Computed values

| formula | system | method | remark | transition-state energy (relative to the separated reactants) [eV] | activation barrier (from the adsorbed state) [eV] | reaction energy (from the separated reactants to the adsorbed products) [eV] | reaction energy (from the separated reactants to the separated products) [eV] |
|---|---|---|---|---|---|---|---|
| a-SiO2 slab with 4.1 surface OH per nm² | reaction O-H* + Ru(EtCp)2 → O-Ru(EtCp)* + EtCpH (Ru(EtCp)2 = bis(ethylcyclopentadienyl)ruthenium) at a full inhibitor layer of dichlorodimethylsilane (bound by SiMe2Cl2 + H* → SiC2H6Cl* + HCl; 2.8 per nm²), less one molecule per cell,, A = 1.45 nm² per cell | rev-vdW-DF2//r2SCAN+rVV10 | not checked against measurements; one patch of a glass that a learned potential made; the slab has a lower form | 1.66 | 2.41 | 1.12 | 1.86 |